Simulation summary

| compound | case | theory | remark | initial-state O 1s binding-energy shift (relative to its element's mean in the defect-free film) [eV] | initial-state O 1s binding-energy shift (relative to the same atom without the defect) [eV] |
|---|---|---|---|---|---|
| amorphous InGaZnO<sub>4</sub> quenched at 270 K/ps | O atom (bonded to 1 In, 1 Ga and 1 Zn; 3.73 Å from the defect) at interstitial H (charge -1; as a hydroxyl; nearest metals Zn at 2.5 Å, In at 2.5 Å, In at 2.7 Å, Zn at 2.7 Å and Zn at 2.8 Å) | DFT-r2SCAN | not checked against measurements; a learned potential made the glass; the structure isn't a minimum in HSE06; it may ionize in a larger cell; metals trap two of the electrons, and in HSE06 such forms are almost never as stable as charge +1; includes a lasting rearrangement of the glass; without the cell's charged background, about 0.2 eV higher per unit of positive charge; with the core hole its sign may differ | -0.18 | -0.14 |